Calculated properties

We ran r2SCAN on orthorhombic strontium silver niobium oxide SrAgNbO4 (Cmme) and found that its ρ is 5.59 g/cm³, its ΔE vs. competing phases is 96 meV/atom and its energy of cohesion is 5.66 eV atom⁻¹.